First-principles data

Formula; Functional; Remark; Result
amorphous Te43Se37Sb20; r2SCAN+rVV10; a learned potential made the glass; "harmonic heat capacity (500 K) 0.228 J/(g K); harmonic heat capacity (600 K) 0.228 J/(g K)"
amorphous Ge43Se37Si20; r2SCAN+rVV10; a learned potential made the glass; "harmonic heat capacity (100 K) 0.224 J/(g K); harmonic heat capacity (150 K) 0.281 J/(g K); harmonic heat capacity (200 K) 0.314 J/(g K); harmonic heat capacity (250 K) 0.333 J/(g K); harmonic heat capacity (300 K) 0.345 J/(g K); harmonic heat capacity (400 K) 0.358 J/(g K)"
amorphous Hf0.71Al0.29O1.13N0.48; r2SCAN+rVV10; a learned potential made the glass; "harmonic heat capacity (100 K) 0.118 J/(g K); harmonic heat capacity (150 K) 0.178 J/(g K); harmonic heat capacity (200 K) 0.228 J/(g K); harmonic heat capacity (250 K) 0.267 J/(g K); harmonic heat capacity (300 K) 0.296 J/(g K); harmonic heat capacity (400 K) 0.335 J/(g K)"
amorphous SiO2-doped Ta2O5 (21.4 mol% SiO2); r2SCAN+rVV10; a learned potential made the glass; "harmonic heat capacity (500 K) 0.369 J/(g K); harmonic heat capacity (600 K) 0.383 J/(g K)"